First-principles data

compound; space group; system; method; remark; surface energy per unit area [J m-2]
(411) Au4Pt5 surface; I4/mmm; -; r²SCAN; -; 1.39
(312) Hf4IrNi surface; I422; -; r²SCAN; -; 2.05
(130) BrF3 surface; Cmc21; -; r2SCAN+rVV10; -; 0.19
(01-15) CHf4N3 surface; R-3m; -; r²SCAN; -; 1.99
(112) Ga3NdZn surface; I4mm; -; r²SCAN; -; 0.77
(10-10) OSeSrZn surface; P63mc; -; r2SCAN+rVV10; -; 0.66
(01-15) Fe3Ni2 surface; R-3m; -; r²SCAN; -; 2.12
Pr4SnTe3; I4/mmm; (001) surface; r²SCAN; -; 0.51
Sr6Fe(CN2)2N3; P21212; (011) surface; r²SCAN; -; 0.77
(105) O8TiZr3 surface; I-42m; -; r²SCAN; -; 1.44
(110) chalcopyrite AlCuS2 surface; I-42d; -; r²SCAN; -; 0.64
(021) monazite-type O4PbSe surface; -; -; r²SCAN; -; 0.32
(331) Co2FeMn surface; Fm-3m; -; r²SCAN; -; 2.75
(02-21) Ga7Li2 surface; R3m; -; r²SCAN; may be polar; 0.85
TaMnPd6; P4/mmm; (113) surface; r²SCAN; -; 1.75
(110) L21 AlCo2V surface; -; -; r²SCAN; -; 2.68